First-principles data

- HfNiAuAl in P-3m1: r2SCAN meta-GGA DOS at the Fermi level (SOC included) 0.44 per eV per atom
- La3SbSe2 in P-3m1: r2SCAN+rVV10 DOS at the Fermi level (SOC included) 0.45 per eV per atom
- Ba3Cu4Sb4 in C2/m: r2SCAN+rVV10 DOS at the Fermi level (SOC included) 0.17 per eV per atom
- Ba3ScHf2O9 in P-3m1: r2SCAN meta-GGA DOS at the Fermi level (SOC included) 0.39 per eV per atom
- Ba5Au3 in C2/m: r2SCAN meta-GGA DOS at the Fermi level (SOC included) 0.87 per eV per atom
- Sr2RhIrN2 in Pmmm: r2SCAN meta-GGA DOS at the Fermi level (SOC included) 0.32 per eV per atom
- ScZr3Sn2 in P-4m2: r2SCAN meta-GGA DOS at the Fermi level (SOC included) 0.50 per eV per atom
- HfZr3Mn8 in R3m: r2SCAN meta-GGA DOS at the Fermi level (SOC included) 0.71 per eV per atom, atomisation energy per atom including spin-orbit effects 4.19 eV/atom
- CaMgPt2Al in I-4m2: r2SCAN meta-GGA DOS at the Fermi level (SOC included) 0.36 per eV per atom, atomisation energy per atom including spin-orbit effects 4.48 eV/atom
- Na2TeCl5 in Cmcm: r2SCAN+rVV10 DOS at the Fermi level (SOC included) 0.07 per eV per atom
- ZrRuPt2 in P4/mmm: r2SCAN meta-GGA DOS at the Fermi level (SOC included) 0.60 per eV per atom, atomisation energy per atom including spin-orbit effects 6.32 eV/atom
- Ag2IrO4 in C2/m: r2SCAN meta-GGA DOS at the Fermi level (SOC included) 0.52 per eV per atom
- UCoSbH2 in P63/mmc: r2SCAN meta-GGA DOS at the Fermi level (SOC included) 0.44 per eV per atom
- Ta2MnFeIr2Zn2 in P-4m2: r2SCAN meta-GGA DOS at the Fermi level (SOC included) 0.55 per eV per atom, atomisation energy per atom including spin-orbit effects 5.17 eV/atom
- ScPtGa4 in Cmcm: r2SCAN meta-GGA DOS at the Fermi level (SOC included) 0.27 per eV per atom
- PaBe13 in Fm-3c: r2SCAN meta-GGA DOS at the Fermi level (SOC included) 0.31 per eV per atom
- wurtzite HgTe in P63mc: r2SCAN+rVV10 DOS at the Fermi level (SOC included) 0.00 per eV per atom
- ScHf3Co4 in Pmmm: r2SCAN meta-GGA DOS at the Fermi level (SOC included) 0.39 per eV per atom, atomisation energy per atom including spin-orbit effects 5.49 eV/atom
- Hf3CoRu2 in P4/mmm: r2SCAN meta-GGA DOS at the Fermi level (SOC included) 0.38 per eV per atom, atomisation energy per atom including spin-orbit effects 6.52 eV/atom
- ScPdPtZn in I-4m2: r2SCAN meta-GGA DOS at the Fermi level (SOC included) 0.33 per eV per atom
- Dy2Tl in Pmmn: r2SCAN meta-GGA (remark: 4f levels left out) DOS at the Fermi level (SOC included) 0.49 per eV per atom
- Y2Pt3Zn5 in Cmc21: r2SCAN meta-GGA DOS at the Fermi level (SOC included) 0.41 per eV per atom, atomisation energy per atom including spin-orbit effects 3.85 eV/atom
- Mg6In5Sn in Cmmm: r2SCAN meta-GGA DOS at the Fermi level (SOC included) 0.33 per eV per atom
- Sr2PtAu in Amm2: r2SCAN meta-GGA DOS at the Fermi level (SOC included) 0.40 per eV per atom
- Rh5SnGe in P4/mmm: r2SCAN meta-GGA DOS at the Fermi level (SOC included) 0.79 per eV per atom
- Pt in R-3m: r2SCAN meta-GGA DOS at the Fermi level (SOC included) 1.58 per eV per atom, atomisation energy per atom including spin-orbit effects 5.11 eV/atom [experimental value: Pt (Fm-3m): cohesive energy = 5.86 eV per atom (enthalpy of atomization)]
- Sc2Au2In in P4/mbm: r2SCAN meta-GGA DOS at the Fermi level (SOC included) 0.48 per eV per atom
- MgGaSnS4 in Imma: r2SCAN meta-GGA DOS at the Fermi level (SOC included) 0.24 per eV per atom
- K4LiPa3Se8 in R-3m: r2SCAN+rVV10 DOS at the Fermi level (SOC included) 0.48 per eV per atom
- Hf2Cr4Ge3C3 in C2/c: r2SCAN meta-GGA DOS at the Fermi level (SOC included) 0.46 per eV per atom
- Nb12MoSn3 in Pmmm: r2SCAN meta-GGA DOS at the Fermi level (SOC included) 0.83 per eV per atom
- Au4In2SnBi in Fmmm: r2SCAN meta-GGA DOS at the Fermi level (SOC included) 0.39 per eV per atom